First-principles data

When Ba₂Sr₂Bi₂O in I4/mmm is calculated with vdW-DF3-opt1, the electron band mass is 0.18 m₀.
We ran DFT-LDA on Sr₂SnSe₃ in P3̄m1 and found that its electron band mass is 0.22 m₀.
We ran DFT-LDA on TlMgAlI₂Br₄ in C2 and found that its electron band mass is 0.58 m₀.
When Rb₂LiIrBr₆ in P3̄m1 is calculated with HSE06 hybrid DFT, the electron band mass is 0.93 m₀.
When Ag₂CdSiTe₄ in I4̄2m is calculated with r2SCAN meta-GGA, the electron band mass is 0.09 m₀.
When CsCdInBr₂Cl₄ in C2 is calculated with r2SCAN meta-GGA, the electron band mass is 0.70 m₀.
When LiTa₂NbO₈ in C2 is calculated with GGA-PBEsol (remark: doubtful: the cell isn't fully relaxed), the electron band mass is 1.34 m₀.
We ran PBEsol+D3 on LiCaP in P6₃/mmc and found that its electron band mass is 0.47 m₀.